First-principles data

formula & symmetry & case & functional & result \\
\hline
zincite (zinc oxide) & - & ($\mathrm{V_{O}}$ + $\mathrm{V_{Zn}}$) complex, charge +2, spin 1, about Cs symmetry, nucleus: Zn with 4 O at 1.90 to 2.00 Å, 4.69 Å from the atom with the most spin & DD-PBE0 on HSE06 geometries & quadrupole coupling constant of ⁶⁷Zn -14.7 MHz; N↑ − N↓ in the atom's Voronoi cell 0.002 electrons \\
InGaZnO4 & P2/m & Ga on Zn's site next to Zn on Ga's site, Ga and Zn ordered in rows, charge +1, spin 1/2, about C1 symmetry, nucleus: Zn with 4 O at 1.93 to 2.05 Å, part of the defect, 2.49 Å from the atom with the most spin & HSE & quadrupole coupling constant of ⁶⁷Zn 10.3 MHz; η 0.34; N↑ − N↓ in the atom's Voronoi cell 0.009 electrons; s-projected spin magnetization within the atom's PAW sphere -0.006 electrons; spin-up minus spin-down p occupation in the atom's PAW sphere -0.006 electrons; d-orbital spin population in the atom's PAW sphere 0.023 electrons \\